Simulation summary

LiVF6 in C2/m, +1.2% [001] uniaxial strain
functional: r2SCAN meta-GGA
volume: 12.8 Å³ per atom

BaPdO3 in P63mc
functional: MACE-MPA-0 (machine-learned potential)
volume: 15.9 Å³ per atom

Fr2MoCuI6 in Fm-3m, at 0.5 GPa
functional: DFT (PBEsol)
remark: not the ground state
volume: 35.2 Å³ per atom

ordered Cd0.25Zn0.75S0.75Te0.25 in Cm, +1.5% [100] uniaxial strain
functional: HSE06 hybrid DFT
volume: 23.5 Å³ per atom